Calculated properties

Calculations on CrS (space group No. 194) with PBEsol yield a magnetic moment of 0.00 Bohr magnetons per atom.